r2SCAN meta-GGA run on amorphous Ga-Zn oxide (Ga:Zn = 1:5), O atom (bonded to 4 Zn; 3.55 Å from the defect) at an O vacancy (charge 0; the missing O was bonded to 4 Zn; nearest metals Zn at 1.5 Å, Zn at 1.7 Å, Zn at 2.4 Å, Zn at 2.9 Å and Zn at 3.0 Å) (remark: not checked against measurements; a learned potential made the glass; includes a lasting rearrangement of the glass; with the core hole its sign may differ) finished: initial-state O 1s binding energy relative to the average for oxygen in the defect-free film = -0.10 eV, initial-state O 1s core-level shift (CLS) from the same atom's binding energy in the pristine structure = -0.01 eV
binary-encounter-Bethe (BEB) theory on G0W0 levels//ωB97X-D3(BJ) run on gaseous Se(NMe2)2, name: bis(dimethylamido)selenium (remark: not checked against measurements) finished: total electron ionization cross section at 10 eV = 0.736 Å², total electron ionization cross section at 12 eV = 1.85 Å², total electron ionization cross section at 15 eV = 3.99 Å², total electron ionization cross section at 20 eV = 8.75 Å², total electron ionization cross section at 30 eV = 15.5 Å², total electron ionization cross section at 50 eV = 20.8 Å²
r²SCAN-D4/SMD//B3LYP-D4 run on aqueous Si-Si cleavage reaction between HF and the Si(SiH3)(OH)2-SiH3 cluster model of silicon, 1 M etchant, 6 more waters treated explicitly, associative channel, distinct from the lowest-lying path found (remark: this method missed its lab check) finished: maximum Gibbs energy rise from the reactants or any minimum to a later transition state at 25 °C = 66.2 kJ mol⁻¹
r²SCAN on HSE06 geometries run on GaAs, pair made of a nitrogen-on-arsenic substitution and a gallium antisite on the arsenic site, charge -1, spin 1/2, about C1 symmetry, nucleus: As with 4 Ga at 2.44 to 2.59 Å, 3.81 Å from the atom with the most spin finished: ⁷⁵As NQCC = -13.7 MHz, Voronoi spin population of the atom = 0.043 electrons
ωB97M-V//ωB97X-D3(BJ) run on gaseous V(CH3NCH2)(N(CH3)2)3 (remark: a ground state's spin is unsure) finished: ground-state spin multiplicity = 3
r²SCAN ΔSCF on r²SCAN+rVV10 geometries run on hydroxylated α-Al2O3(0001) (15.3 bridging OH/nm²), O atom (in C4H10AlO4; bonded to O and Al) of the adsorbed product of the step O-AlMe(OiPr)* + O3 → O-Al(OiPr)(OOOMe)* (earlier: AlMe2(OiPr) monomer binds at O-H and loses Me as CH4), θ = 0.73 nm⁻² (remark: not checked against measurements; the product may have lower forms) finished: chemical shift ΔEb of the oxygen 1s binding energy relative to oxygen bonded to oxygen in O3 vapour = -5.46 eV, initial-state component of the O 1s binding-energy shift with respect to O bonded to one other O in the free O3 molecule = -3.66 eV, final-state contribution ΔE_final to the O 1s BE shift from O bonded to a neighboring O in gaseous O3 = -1.80 eV
r²SCAN-D4//ωB97X-D3(BJ) run on bimolecular gas-phase exchange AlH2Cl + BH3 → AlH3 + BH2Cl (remark: not checked against measurements) finished: enthalpy of reaction at 298 K = 64.0 kJ mol⁻¹
optB88-vdW//rev-vdW-DF2 run on HCO on the Ru(10-15) surface at a 2,3-dimethyl-1,3-butadiene precoverage of 1.2 molecules nm⁻², 1.69 nm² cell, dmbd: 2,3-dimethylbutadiene (remark: the same calculation in rev-vdW-DF2 missed its lab check on clean surfaces; the clean surface's cell may differ in width) finished: adsorption energy penalty vs. the clean surface (positive = weaker binding) = -0.07 eV